Computed values

Within r2SCAN, an O atom (bonded to 1 In and 2 Ga; 2.94 Å from the defect) at an O vacancy holding two H (charge 0; as two H on metals; the missing O was bonded to 1 In and 2 Ga; nearest metals Ga at 2.0 Å, Ga at 2.0 Å, In at 2.4 Å, Zn at 2.9 Å and Zn at 3.0 Å) in amorphous InGaZnO4 (a-InGaZnO4) (remark: such values missed their lab check; a learned potential made the glass) is found to have a ¹⁷O quadrupole coupling constant (C_Q) of 5.74 MHz and a quadrupole asymmetry parameter η of 0.30.